Computed values

NbHfCN(11-20) [R3m], 4.8 Å thick
functional: GGA-PBE
work function Φ: 3.69 eV